Calculated properties

We ran r2SCAN on W3Ru8Al in R3m and found that its D(E) averaged from about 0.4 eV below to about 0.4 eV above EF is 1.131 states/eV per atom.
We ran MACE-MPA-0 (machine-learned potential) on Ti₃Nb₂C₂N₃ in No. 44 and found that its volume is 10 Å3/atom.